Computed values

When KBa2BiO [P4/mmm] is calculated with M08-SO, the theoretical largest energy gap near the Fermi level is 2.402 eV and the theoretical E$_{LUMO}$ − E$_{HOMO}$ is 2.402 eV. When the (010) surface of ScTiIr [Pnma] (8.6 Å film) is calculated with r2SCAN meta-GGA, the WF is 3.88 eV. We ran rMS-RPBEl on RbCrF6 [R-3] (remark: doubtful: it includes the strain energy of another functional's geometry) and found that its ΔE$_f$ is -2.28 eV per atom. When a (100) film of SrPtAuSn$_2$ (~9 Å thick, indexed on the ordered crystal's axes, outermost Sn replaced by Pb) is calculated with DFT (PBEsol), the theoretical band gap E$_g$ is 0.00 eV. When the (11-20) surface of HfTeH2 [R3m] (5.3 Å film) is calculated with sX-LDA, the theoretical band gap E$_g$ is 1.07 eV. We ran PBEsol+DMFT on the (101) face of tetragonal Fe$_4$Al$_3$ [I4/mmm] (8.7 Å thick) and found that its maximum PM-phase persistent d-shell moment is 2.604 Bohr magnetons and its largest instantaneous d-shell magnetic moment is 2.764 Bohr magnetons. We ran DFT (PBEsol) on tetragonal Y$_4$BiTe$_3$ [I4/mmm] and found that its atomic volume is 28.6 Å³ per atom. When monoclinic Cd$_4$HgS$_2$TeSe$_2$ [Cm] is calculated with r2SCAN meta-GGA, the theoretical band gap E$_g$ is 0.50 eV.